First-principles data

We ran DFT-HSE06 on the Ga-Ga pair (Ga_Si–Ga_Si) in alpha-quartz SiO2 (charge -1, spin 1/2, about C1 symmetry, nucleus: Si with 4 O at 1.58 to 1.63 Å, 3.62 Å from the atom with the most spin) (remark: the isotropic part lacks core polarization) and found that its principal ²⁹Si hyperfine value (smallest in size) is 0.51 MHz, its principal ²⁹Si hyperfine value (middle in size) is 1.34 MHz and its principal ²⁹Si hyperfine value (largest in size) is 1.51 MHz. We ran DFT-HSE06 on the Al-B pair (Al_Si–B_Si) in 4H-SiC (P63mc, hexagonal) (4H polytype, charge -1, spin 1/2, on the hexagonal site of Si and the quasi-cubic site of Si, about Cs symmetry, nucleus: Si with 4 C at 1.86 to 1.89 Å, 1.86 Å from the atom with the most spin) (remark: the isotropic part lacks core polarization) and found that its principal ²⁹Si hyperfine value (smallest in size) is 26.0 MHz, its principal ²⁹Si hyperfine value (middle in size) is 26.3 MHz and its principal ²⁹Si hyperfine value (largest in size) is 28.2 MHz. When Se on Si's site next to interstitial Cl in diamond cubic Si (Fd-3m) (charge 0, spin 1/2, about Cs symmetry, nucleus: Si with 4 Si at 2.36 to 2.37 Å, 5.84 Å from the atom with the most spin, mean of 2 alike) is calculated with DFT-HSE06 (remark: probably depends on the cell's size; sensitive to the k-mesh; the isotropic part lacks core polarization), the principal ²⁹Si hyperfine value (smallest in size) is -21.4 MHz, the principal ²⁹Si hyperfine value (middle in size) is -21.5 MHz and the principal ²⁹Si hyperfine value (largest in size) is -22.0 MHz. When the Si-Si pair (Si_Hf–Si_Hf) in hafnon (HfSiO4) (charge +2, spin 1, about C1 symmetry, nucleus: Si with 4 O at 1.60 to 1.71 Å, part of the defect, 7.06 Å from the atom with the most spin) is calculated with DFT-HSE06 (remark: the isotropic part lacks core polarization), the principal ²⁹Si hyperfine value (smallest in size) is 0.04 MHz, the principal ²⁹Si hyperfine value (middle in size) is 0.07 MHz and the principal ²⁹Si hyperfine value (largest in size) is -0.11 MHz. We ran DFT-HSE06 on Si-site Ta in zinc-blende SiGe (an ordered alloy, charge 0, spin 1/2, about D2d symmetry, nucleus: Si with 4 Ge at 2.39 to 2.41 Å, 3.97 Å from the atom with the most spin, mean of 8 alike) (remark: the isotropic part lacks core polarization) and found that its principal ²⁹Si hyperfine value (smallest in size) is -30.6 MHz, its principal ²⁹Si hyperfine value (middle in size) is -30.7 MHz and its principal ²⁹Si hyperfine value (largest in size) is -34.4 MHz.